{"formula": "Pd₃Au₂Bi", "sg": "#65", "xc": "DFT (r2SCAN)", "gold electric field gradient (V_zz) [×10²¹ V/m²]": -7.94, "Au-site field-gradient asymmetry parameter": 0.26, "absolute value of the nuclear quadrupole coupling constant of gold [MHz]": 105, "highest Au NQR frequency [MHz]": 53.1}
{"formula": "La₃Au₂Al₇", "sg": "#166", "xc": "DFT (r2SCAN)", "gold electric field gradient (V_zz) [×10²¹ V/m²]": -15.6, "Au-site field-gradient asymmetry parameter": 0.00, "absolute value of the nuclear quadrupole coupling constant of gold [MHz]": 206, "highest Au NQR frequency [MHz]": 103}
{"formula": "NaTlIrF6", "sg": "P-31c", "xc": "DFT (r2SCAN)", "thallium electric field gradient (V_zz) [×10²¹ V/m²]": -5.56}
{"formula": "NbPd2Pt2", "sg": "C2/m", "xc": "DFT (r2SCAN)", "platinum electric field gradient (V_zz) [×10²¹ V/m²]": -8.72, "Pt-site field-gradient asymmetry parameter": 0.92}
{"formula": "Sr₂CaAu", "sg": "#63", "xc": "DFT (r2SCAN)", "gold electric field gradient (V_zz) [×10²¹ V/m²]": -11.6, "Au-site field-gradient asymmetry parameter": 0.99, "absolute value of the nuclear quadrupole coupling constant of gold [MHz]": 153, "highest Au NQR frequency [MHz]": 88.3}
{"formula": "TiRhIrPt", "sg": "#47", "xc": "DFT (r2SCAN)", "iridium electric field gradient (V_zz) [×10²¹ V/m²]": -7.48, "Ir-site field-gradient asymmetry parameter": 0.01, "absolute value of the nuclear quadrupole coupling constant of iridium [MHz]": 147, "highest Ir NQR frequency [MHz]": 73.7, "platinum electric field gradient (V_zz) [×10²¹ V/m²]": 4.94, "Pt-site field-gradient asymmetry parameter": 0.87}
{"formula": "Rh₂IrGa₄", "sg": "#65", "xc": "DFT (r2SCAN)", "rhodium electric field gradient (V_zz) [×10²¹ V/m²]": 0.43, "iridium electric field gradient (V_zz) [×10²¹ V/m²]": 12.6, "Ir-site field-gradient asymmetry parameter": 0.02, "absolute value of the nuclear quadrupole coupling constant of iridium [MHz]": 249, "highest Ir NQR frequency [MHz]": 124}
{"formula": "La4InGe", "sg": "C2/c", "xc": "DFT (r2SCAN)", "indium electric field gradient (V_zz) [×10²¹ V/m²]": -6.24, "In-site field-gradient asymmetry parameter": 0.47, "absolute value of the nuclear quadrupole coupling constant of indium [MHz]": 116, "highest In NQR frequency [MHz]": 19.0, "germanium electric field gradient (V_zz) [×10²¹ V/m²]": 12.6, "Ge-site field-gradient asymmetry parameter": 0.11}
{"formula": "Ti2RuPt", "sg": "Cmcm", "xc": "DFT (r2SCAN)", "platinum electric field gradient (V_zz) [×10²¹ V/m²]": 5.13, "Pt-site field-gradient asymmetry parameter": 0.34}
{"formula": "Ba2OsN4", "sg": "P21/m", "xc": "DFT (r2SCAN)", "osmium electric field gradient (V_zz) [×10²¹ V/m²]": 4.22, "Os-site field-gradient asymmetry parameter": 0.87, "absolute value of the nuclear quadrupole coupling constant of osmium [MHz]": 87.7, "highest Os NQR frequency [MHz]": 49.0}
{"formula": "VCoIr₆", "sg": "#123", "xc": "DFT (r2SCAN)", "cobalt electric field gradient (V_zz) [×10²¹ V/m²]": -0.44}
{"formula": "Ni₁₄IrGe", "sg": "#38", "xc": "DFT (r2SCAN)", "iridium electric field gradient (V_zz) [×10²¹ V/m²]": -7.72, "Ir-site field-gradient asymmetry parameter": 0.03, "absolute value of the nuclear quadrupole coupling constant of iridium [MHz]": 152, "highest Ir NQR frequency [MHz]": 76.1}
{"formula": "LaAu₄Al₄", "sg": "#137", "xc": "DFT (r2SCAN)", "gold electric field gradient (V_zz) [×10²¹ V/m²]": -14.9, "Au-site field-gradient asymmetry parameter": 0.46}
{"formula": "Mg₆IrCu₅", "sg": "#65", "xc": "DFT (r2SCAN)", "iridium electric field gradient (V_zz) [×10²¹ V/m²]": 3.83, "Ir-site field-gradient asymmetry parameter": 0.01, "absolute value of the nuclear quadrupole coupling constant of iridium [MHz]": 75.6, "highest Ir NQR frequency [MHz]": 37.8}
{"formula": "Cu₂AuAl₂", "sg": "#12", "xc": "DFT (r2SCAN)", "gold electric field gradient (V_zz) [×10²¹ V/m²]": -12.3, "Au-site field-gradient asymmetry parameter": 0.82}
{"formula": "Mn₂Pd₃Pt", "sg": "#65", "xc": "DFT (r2SCAN)", "platinum electric field gradient (V_zz) [×10²¹ V/m²]": -3.84, "Pt-site field-gradient asymmetry parameter": 0.41}